compound & space group & functional & spin moment at the Ir site [μB] \\
\hline
CaIrO$_3$ (calcium iridate) & Cmcm & BEEF-vdW & 0.40 \\
IrO$_2$ (iridium oxide) & P4$_2$/mnm & r2SCAN+D4 & 0.00 \\